Calculated properties

* SnSiO₄ [P2], vanadium incorporated on the Sn sublattice (site 2 of 2), site fraction 1/6: PBE lattice parameter a 5.240 Å, unit-cell parameter b 5.848 Å, cell parameter along the c axis 9.641 Å, mean dopant-site bond length (CN = 4) 1.768 Å, relative variation of the volume per atom -0.668 %
* Hf3Ta3BC5 [P1]: PBEsol lattice parameter a 3.205 Å, unit-cell parameter b 6.431 Å, cell parameter along the c axis 7.173 Å
* Al6Se5S [Cm]: PBE+D3(BJ) lattice parameter a 16.34 Å, unit-cell parameter b 3.703 Å, cell parameter along the c axis 11.78 Å
* PbMg₂S₃O₁₂ [P6₃/m]: PBE lattice parameter a 8.621 Å, cell parameter along the c axis 7.661 Å
* In2Ga3As5 [F222]: PBEsol lattice parameter a 5.817 Å, unit-cell parameter b 5.818 Å, cell parameter along the c axis 29.31 Å
* WMo3S8 [P-6m2]: PBE+D3(BJ) lattice parameter a 3.150 Å, cell parameter along the c axis 24.19 Å
* SnGeSb4Se8 [Cm]: PBE+D3(BJ) lattice parameter a 26.02 Å, unit-cell parameter b 4.029 Å, cell parameter along the c axis 6.981 Å, ρ_calc 5.970 g/cm³, nearest-neighbor distance averaged over all atoms 2.783 Å, β (conventional cell) 95.12 °
* SiGe [P-6m2], In incorporated on the Si sublattice (next to 4 Ge), 25% In-doped: PBEsol lattice parameter a 3.940 Å, cell parameter along the c axis 13.57 Å, mean dopant-site bond length (CN = 4) 2.631 Å, relative variation of the volume per atom 6.497 %
* SnSi₄Ge₅ [I-4m2]: PBEsol lattice parameter a 3.994 Å, cell parameter along the c axis 28.26 Å
* TiRuO₄ [Cmmm], Ta incorporated on the Ti sublattice, site fraction 1/4: PBE lattice parameter a 6.598 Å, unit-cell parameter b 6.651 Å, cell parameter along the c axis 2.996 Å, mean dopant-site bond length (CN = 6) 1.999 Å, relative variation of the volume per atom 1.562 %
* rh-In₂O₃, Ce incorporated on the In sublattice, site fraction 1/12: PBEsol lattice parameter a 5.569 Å, cell parameter along the c axis 14.64 Å, mean dopant-site bond length (CN = 6) 2.304 Å, relative variation of the volume per atom 2.517 %
* Hf₂Ta₃C₅ [C2/m]: PBEsol lattice parameter a 5.517 Å, unit-cell parameter b 3.185 Å, cell parameter along the c axis 13.13 Å